With SCAN, we obtain for Ti2RhAl8 (#123) (remark: doubtful: it includes the strain energy of another functional's geometry) a formation enthalpy of -0.6 eV/atom.
Calculations on AgBO2 (#122) with RPA@r2SCAN yield a formation enthalpy of -1.6 eV/atom.
With LDA, we obtain for Cs2SnH6 (#164) a formation enthalpy of -0.2 eV/atom.
With rVV10, we obtain for La2Y2TeSe3At4 (Cm) a formation enthalpy of -1.6 eV/atom.
Calculations on ZrMoS4 (Pm) with HSE06+D3(BJ) yield a formation enthalpy of -1.2 eV/atom.
With LDA, we obtain for Ga3Al4P7 (#119) (remark: doubtful: it includes the strain energy of another functional's geometry) a formation enthalpy of -0.5 eV/atom.
Calculations on Mg3Ca (#225) with vdW-DF yield a formation enthalpy of -0.1 eV/atom.
With PBEsol, we obtain for Sn2CGe (#160) a formation enthalpy of 0.6 eV/atom.
Calculations on ordered Mg0.5Cd0.5Se (#123) with SCAN (remark: doubtful: it includes the strain energy of another functional's geometry) yield a formation enthalpy of -1.0 eV/atom.
Calculations on SnMoS4 (#8) with rVV10 yield a formation enthalpy of -0.4 eV/atom.
With OFR2, we obtain for TiPdPt (P63/mmc) (remark: doubtful: it includes the strain energy of another functional's geometry) a formation enthalpy of -0.8 eV/atom.
With PBEsol, we obtain for TiNbSiC (#187) a formation enthalpy of -0.8 eV/atom.
With r2SCAN, we obtain for Rb3TaSeTe3 (R3m) a formation enthalpy of -1.1 eV/atom.
With PBEsol, we obtain for NbRhGe (#216) a formation enthalpy of -0.6 eV/atom.
With LDA, we obtain for ordered Zn0.75Cd0.25Se (#215) (remark: doubtful: it includes the strain energy of another functional's geometry) a formation enthalpy of -0.6 eV/atom.
Calculations on PdSnS2 (#166) with SG4 yield a formation enthalpy of -0.3 eV/atom.
Calculations on HfIrCu (#63) with PBEsol yield a formation enthalpy of -0.6 eV/atom.
Calculations on A15 V3Sb (#223) with LDA yield a formation enthalpy of -0.3 eV/atom.
Calculations on FeB (#63) with r2SCAN yield a formation enthalpy of -0.3 eV/atom. Experiment gives FeB (Pnma) a formation enthalpy of -17 kcal/mol (298 K).
Calculations on Mo3Rh2Pt (#187) with HSE06 yield a formation enthalpy of -0.1 eV/atom.
With r2SCAN+rVV10, we obtain for BiSb3Te6 (R3m) a formation enthalpy of -0.2 eV/atom.
Calculations on LiCuAl2Te4 (I-4) with MS0 yield a formation enthalpy of -0.6 eV/atom.
Calculations on ordered ZrS0.25Se1.75 (#156) with r2SCAN (remark: doubtful: it includes the strain energy of another functional's geometry) yield a formation enthalpy of -1.6 eV/atom.
Calculations on Li2Al2Se3Te (#5) with AM05 (remark: doubtful: it includes the strain energy of another functional's geometry) yield a formation enthalpy of -0.9 eV/atom.
Calculations on BaY2Ag3 (P4/mmm) with r2SCAN+SOC yield a formation enthalpy of -0.3 eV/atom.
With TM, we obtain for Ti4N5 (#87) a formation enthalpy of -1.6 eV/atom.
Calculations on Ba2Sr2As2O (I4/mmm) with r2SCAN yield a formation enthalpy of -1.9 eV/atom.
With MACE-MPA-0 (machine-learned potential), we obtain for MgBeGe2As4 (#82) a formation enthalpy of -0.2 eV/atom.
Calculations on SrScAs (P4/nmm) with MACE-MPA-0 (machine-learned potential) yield a formation enthalpy of -0.9 eV/atom.
With PET-OMat-S (machine-learned potential), we obtain for Ag2ScSn (#123) a formation enthalpy of -0.3 eV/atom.
Calculations on HfZrTiS2Se4 (Cm) with LDA (remark: doubtful: it includes the strain energy of another functional's geometry) yield a formation enthalpy of -1.4 eV/atom.
With HSE06, we obtain for TiCu3S4 (I-42m) a formation enthalpy of -0.7 eV/atom.